First-principles data

Formula, Space group, Method, Bulk modulus [GPa]
SrMnF5, "C2/c, monoclinic", r2SCAN+U, 66